DFT results

With LAK on r2SCAN geometries, we obtain for Ge:Zn (Fd-3m, [Zn] = 3.4×10²⁰ cm⁻³, 0.781% of Ge sites) (periodic neutral impurities, r2SCAN lattice of the undoped host, spin-orbit coupling neglected, conduction band minimum taken at the L point) (remark: not checked against measurements) a Fermi level below the valence band edge of 0.276 eV and a Fermi level below the conduction band edge of 0.926 eV.